Simulation summary

When gaseous TiCp⁺ (triplet, cation of: (cyclopentadienyl)titanium) is calculated with ωB97X-D3(BJ), the Hirshfeld charge on the Ti atom is 0.84 e, the Hirshfeld charge on the cyclopentadienyl ligand is 0.16 e, the Hirshfeld spin population on the Ti atom is 1.87 and the Hirshfeld spin population on the cyclopentadienyl ligand is 0.12. When the reaction O-SiHMe2* + H2O → O-SiMe2(OH)* + H2 (co-reactant's ligand exchange; following O-H* + SiH2Me2 → O-SiHMe2* + H2; the grafted Si is bonded to one O of the surface) on amorphous SiO2 with 4.1 OH per nm² (1.45 nm² cell) is calculated with r²SCAN+rVV10 (remark: one patch of a glass that a learned potential made), the zero-point correction to the activation barrier (from the adsorbed state) is -0.09 eV, the zero-point correction to the transition-state energy (relative to the separated reactants) is 0.01 eV, the zero-point correction to the adsorption energy before reaction is 0.10 eV and the zero-point correction to the reaction energy (from the separated reactants to the separated products) is -0.11 eV. When a P substitutional on O (PO) in ZnInGaO4 (R3m, no. 160) (ordered model, O site with 3 Ga and 1 Zn neighbors, q = -1, defect density 1e20 cm⁻³, without phonon-carrier scattering) is calculated with r²SCAN + T-matrix and Boltzmann transport (remark: this method missed its lab check on dopants that give free carriers; the defect's scattering is probably a little low; the real, disordered material conducts heat much less well), the lattice thermal conductivity at 300 K (perpendicular to c) is 18.2 W/(m K) and the lattice thermal conductivity at 300 K (along c) is 15.0 W/(m K). We ran ωB97M-V//ωB97X-D3(BJ) on bond cleavage in isolated SiH(NH2)2⁻ giving SiH(NH2)⁻ + NH2 (remark: not checked against measurements) and found that its dissociation energy at 0 K is 3.69 eV. We ran transition-state theory on rev-vdW-DF2//r²SCAN+rVV10 on the reaction MoCl5 → MoCl4* + Cl* at a full inhibitor layer of aniline (bound by aniline → C6H6N* + ½ H2; 2.0 per nm²) on W (110), bare (1.48 nm² surface unit cell, gas-phase pressure of 10 Pa) (remark: not checked against measurements; an unconfirmed saddle; its electronic state is in doubt; other bonds change too; with estimated vibrations) and found that its log10 of the net rate per site in s⁻¹, ignoring competing reactions (250 °C) is 4.1, its log10 of the net rate per site in s⁻¹, ignoring competing reactions (400 °C) is 4.1 and its log10 of the net rate per site in s⁻¹, ignoring competing reactions (550 °C) is 4.0. When the gas-phase dissociation c-C4HF7 → C4HF6 (SMILES F[C]1C(F)C(F)(F)C1(F)F) + F (parent molecule: heptafluorocyclobutane) is calculated with ωB97M-V//ωB97X-D3(BJ) (remark: not checked against measurements), the bond dissociation energy at 0 K is 4.93 eV. When an In atom (bonded to 5 O; 2.76 Å from the defect) at interstitial H (charge -1; as H on metal; nearest metals In at 1.8 Å, In at 1.9 Å, In at 2.8 Å, In at 2.9 Å and In at 3.5 Å) in amorphous In2O3 is calculated with r2SCAN (remark: such values missed their lab check, which had only other elements; a learned potential made the glass; usually not the lowest form at this charge), the quadrupole coupling C_Q of ¹¹⁵In is -282 MHz and the field-gradient asymmetry η is 0.52. When a vacancy of W in free-standing monolayer WSi2N4 is calculated with r²SCAN+rVV10 (remark: such values missed their lab check), the transition level above valence band (0/-1) is 0.99 eV, the transition level below conduction band (0/-1) is 1.25 eV, the transition level relative to the vacuum level (0/-1) is -4.23 eV, the transition level above valence band (-1/-2) is 1.91 eV, the transition level below conduction band (-1/-2) is 0.34 eV and the transition level relative to the vacuum level (-1/-2) is -3.31 eV. When Ge on Al's site in wurtzite AlN (P63mc) (charge +1, no free-carrier scattering, 1e20 defects/cm³, averaged over directions) is calculated with r²SCAN + T-matrix and Boltzmann transport (remark: this method missed its lab check on dopants that give free carriers; the defect's scattering is probably a little low), the lattice thermal conductivity at 200 K is 294 W/(m K), the lattice thermal conductivity at 400 K is 142 W/(m K) and the lattice thermal conductivity at 600 K is 96.4 W/(m K). We ran HSE06 on r²SCAN+rVV10 geometries on Si-doped m-ZrO2 (space group P21/c), 3.12 cat.% Si, with uncompensated O vacancies at 1.56% of O sites (σ = 0, single SQS configuration, Zr31SiO63) (remark: not checked against measurements) and found that its energy relative to the polar Pca21 phase is -47.4 meV per formula unit. When an O atom (bonded to 4 Zn; 3.03 Å from the defect) at interstitial H (charge -1; as H on metal; nearest metals Zn at 1.6 Å, Zn at 1.9 Å, Ga at 2.2 Å, Ga at 3.0 Å and Ga at 3.1 Å) in a-Ga-Zn-O (cation ratio Ga:Zn = 1:1) is calculated with r2SCAN (remark: such values missed their lab check; a learned potential made the glass; usually not the lowest form at this charge), the quadrupole coupling C_Q of ¹⁷O is 2.19 MHz and the field-gradient asymmetry η is 0.41. When the cyclo-C(CH2CH3)CH2CH2CH2CH adsorption structure on Ru(10-15) is calculated with detailed balance with unit sticking on r²SCAN+rVV10//rev-vdW-DF2 (remark: the same calculation in rev-vdW-DF2 missed its lab check on binding energies), the log10 of the desorption rate constant in s⁻¹ (200 °C) is -9.3, the log10 of the desorption rate constant in s⁻¹ (300 °C) is -4.5 and the log10 of the desorption rate constant in s⁻¹ (400 °C) is -1.1. We ran PBEsol on wurtzite GaN alloyed with In at 16.7% of the cation sites (zero stress, one Ga40In8N48 special quasirandom structure (SQS), single-domain) (remark: the same calculation in r2SCAN+rVV10 missed its lab check) and found that its piezoelectric constant d33 is 3.4 pm/V, its piezoelectric constant d31 is -1.8 pm/V, its piezoelectric constant d15 is -3.9 pm/V and its piezoelectric constant d33,f of a clamped film (along c) is 2.44 pm/V. We ran r²SCAN+rVV10 on the reaction O-H* + HfCl4 → O-HfCl3* + HCl at a full inhibitor layer of aniline (bound by aniline + OH* → C6H6N* + H2O; 3.6 per nm²) on wz-CoO(0001) with 5.7 bridging OH nm⁻², as a model of the native oxide on cobalt (1.40 nm² supercell) (remark: not checked against measurements; a higher saddle may lie on the way; from a constrained structure, not a true saddle) and found that its transition-state energy (relative to the separated reactants) is -1.59 eV, its activation barrier (from the adsorbed state) is 0.89 eV and its shift of the transition-state energy by the inhibitor (inhibited less uninhibited surface, each at its best site) is 0.93 eV. When rutile TiO2 with 1 Hf for Ti in 8 formula units ((110) film clamped to the lattice of RuO2, space group P1, the ideal rutile cell's axes a ≤ b, single domain at 0 K and fixed strain) is calculated with LDA (remark: the same calculation in r2SCAN+rVV10 missed its lab check; functionals disagree on how polar it is; for one orientation of the dopants; seems to include a switch that may be irreversible; the cell is polar, so this may be a frozen ferroelectric's response; r2SCAN+rVV10 missed a lab check of how strain shifts anatase's soft mode; undoped rutile TiO2 comes out much too soft), the polarization induced by 1 MV/cm (normal to the film, in the softer sense) is 28.58 μC/cm² and the energy density stored at 1 MV/cm (normal to the film, in the softer sense) is 7.48 J/cm³. We ran RPBE ΔSCF on r²SCAN+rVV10 geometries on a C atom (bonded to O and Co) of intact adsorbed CoCp(CO)2 on clean TiN(100) (surface coverage 0.86 nm⁻²) (remark: not checked against measurements; partly dissociated, with a bond stretched by over 18%) and found that its core-level C 1s binding-energy shift (relative to C bonded to O and Co in gaseous CoCp(CO)2, after adding the adsorbate-free surface's work function) is -4.00 eV.